## VB2, (10-11) thin film, approx. thickness 8 Å, Ti instead of the outermost V
DFT-PBEsol results
work function φ: 4.46 eV

## NiSnBi in R-3m, (11-20) surface plane, 6.4 Å thin film
DFT-HSE06 results
work function φ: 4.59 eV